first intermediate in the aqueous cleavage of the Si-Si bond of SiF-Si at a corner of a ten-atom cage cut from silicon and capped with H, as on a (111) face (a cluster model of silicon) by OH⁻, 3 further explicit waters, etchant at 1 mol/L, associative path; at this point: adduct by B3LYP-D4/C-PCM → Si-Si distance (bond to the leaving group) 2.360 Å, Si-O distance (new bond) 1.717 Å, angle between the new bond and the bond to the leaving group 119 degrees
the second transition state in the aqueous oxidation of the Si-Si bond of Si(OH)2-Si on an edge of a ten-atom cage cut from silicon and capped with H, as on a (100) face (a cluster model of silicon) by HO2⁻, 3 further explicit waters, etchant at 1 mol/L, multistep oxidation; at this point: Si-O forms, Si-Si breaks, O-O breaks and H transfer by B3LYP-D4/C-PCM → Si-Si distance (bond to the leaving group) 2.569 Å, magnitude of the imaginary frequency 258 cm-1
first transition state in the aqueous cleavage of the Si-Si bond of Si(SiH3)3-SiH3 (a cluster model of silicon) by water, 3 further explicit waters, in pure water, direct path with no adduct; at this point: Si-O forms, Si-Si breaks and H transfer by B3LYP-D4/C-PCM → Si-Si distance (bond to the leaving group) 2.933 Å, magnitude of the imaginary frequency 75 cm-1, Si-O distance (forming bond) 1.725 Å, angle between the forming bond and the bond to the leaving group 82 degrees
third transition state in the aqueous cleavage of the Si-Si bond of SiHF2-SiH3 (a cluster model of silicon) by F⁻, 3 further explicit waters, etchant at 1 mol/L, associative path; at this point: Si-Si breaks by B3LYP-D4/C-PCM → Si-Si distance (bond to the leaving group) 3.216 Å, magnitude of the imaginary frequency 110 cm-1
first transition state in the aqueous oxidation of the Si-Si bond of Si(OSiH3)2(SiH3)-SiH3 (a cluster model of silicon under its native oxide) by H2O2, 3 further explicit waters, etchant at 1 mol/L, multistep oxidation; at this point: Si-O forms and H transfer by B3LYP-D4/C-PCM → Si-Si distance (bond to the leaving group) 2.355 Å, magnitude of the imaginary frequency 376 cm-1, Si-O distance (forming bond) 1.999 Å, angle between the forming bond and the bond to the leaving group 86 degrees
second intermediate in the aqueous cleavage of the Si-Si bond of Si(SiH3)F2-SiH3 (a cluster model of silicon) by HF2⁻ with NH4⁺, 3 further explicit waters, etchant at 1 mol/L, its parts already together, associative path; at this point: with the bond broken and a new group on the center by B3LYP-D4/C-PCM → Si-Si distance (bond to the leaving group) 4.089 Å
second intermediate in the aqueous cleavage of the Si-Si bond of SiH2(SiH3)-SiH3 (a cluster model of silicon) by NH2O⁻, 3 further explicit waters, etchant at 1 mol/L, associative path; at this point: with the bond broken and a new group on the center by B3LYP-D4/C-PCM → Si-Si distance (bond to the leaving group) 3.650 Å, Si-O distance (new bond) 1.700 Å, angle between the new bond and the bond to the leaving group 162 degrees
second transition state in the aqueous oxidation of the Si-Si bond of Si(SiH3)2(OH)-SiH3 (a cluster model of silicon) by H2O2 with HCl, 3 further explicit waters, etchant at 1 mol/L, its parts already together, multistep oxidation; at this point: Si-O forms, Si-Si breaks, O-O breaks and 2 H transfers by B3LYP-D4/C-PCM → Si-Si distance (bond to the leaving group) 2.486 Å, magnitude of the imaginary frequency 430 cm-1
SiH(GeH₃)(SiH₃)-SiH₃ in water, unreacted, with the bond to be attacked shown as a dash by B3LYP-D4/C-PCM → Si-Si distance (bond to the leaving group) 2.345 Å
the first transition state in the aqueous oxidation of the Si-Si bond of Si(OH)3-SiH3 (a cluster model of silicon) by peracetic acid with HF, 3 further explicit waters, etchant at 1 mol/L, its parts already together, multistep oxidation; at this point: Si-O forms and 2 H transfers by B3LYP-D4/C-PCM → Si-Si distance (bond to the leaving group) 2.348 Å, magnitude of the imaginary frequency 358 cm-1, Si-O distance (forming bond) 2.139 Å, angle between the forming bond and the bond to the leaving group 86 degrees
vapor-phase reaction of the acetylacetonate complex Rh(acac) with Si₂H₆ yielding Rh(SiH₃)₂(acac), acac: acetylacetonate by ωB97X-D3(BJ) (remark: a species has a lower, rearranged form; the bond is only partly broken in the product) → Si-Si distance (broken bond, in the product) 2.75 Å, Si-Si Mayer bond order (broken bond, in the product) 0.35, Rh-Si distance (shorter new bond in the product) 2.12 Å, Rh-Si Mayer bond order (shorter new bond in the product) 1.19, Rh-Si distance (longer new bond in the product) 2.32 Å, Rh-Si Mayer bond order (longer new bond in the product) 0.84
second transition state in the aqueous cleavage of the Si-Si bond of SiH2(OH)-SiH2CH3 (a cluster model of carbon-doped silicon) by OH⁻, 3 further explicit waters, etchant at 1 mol/L, associative path; at this point: Si-Si breaks and H transfer by B3LYP-D4/C-PCM → Si-Si distance (bond to the leaving group) 3.072 Å, magnitude of the imaginary frequency 128 cm-1
second transition state in the aqueous oxidation of the Si-Si bond of SiF3-SiH3 (a cluster model of silicon) by peracetic acid, 3 further explicit waters, etchant at 1 mol/L, multistep oxidation; at this point: Si-O forms, Si-Si breaks, O-O breaks and H transfer by B3LYP-D4/C-PCM → Si-Si distance (bond to the leaving group) 2.431 Å, magnitude of the imaginary frequency 467 cm-1
fourth transition state in the aqueous oxidation of the Si-Si bond of SiHF2-SiH3 (a cluster model of silicon) by HO2⁻, 3 further explicit waters, etchant at 1 mol/L, multistep oxidation; at this point: Si-O forms, Si-Si breaks and O-O breaks by B3LYP-D4/C-PCM → Si-Si distance (bond to the leaving group) 2.464 Å, magnitude of the imaginary frequency 354 cm-1
first transition state in the aqueous cleavage of the Si-Si bond of SiH-Si across the dimer of a nine-atom cage cut from Si(100) and capped with H (a cluster model of silicon) by HF2⁻, 3 further explicit waters, etchant at 1 mol/L, associative path; at this point: Si-F forms by B3LYP-D4/C-PCM → Si-Si distance (bond to the leaving group) 2.362 Å, magnitude of the imaginary frequency 88 cm-1, Si-F distance (forming bond) 2.201 Å, angle between the forming bond and the bond to the leaving group 79 degrees
the first transition state in the aqueous cleavage of the Si-Si bond of Si(SiH3)F2-SiH3 (a cluster model of silicon) by HF, 2 further explicit waters, etchant at 1 mol/L, associative path; at this point: Si-F forms and H transfer by B3LYP-D4/C-PCM → Si-Si distance (bond to the leaving group) 2.343 Å, magnitude of the imaginary frequency 158 cm-1, Si-F distance (forming bond) 2.255 Å, angle between the forming bond and the bond to the leaving group 77 degrees